First-principles data

Formula; Space group; Method; Remark; Energy relative to wurtzite [meV atom⁻¹]
zinc-blende GaN; F-43m; WC; doubtful: it includes the strain energy of another functional's geometry; 5.58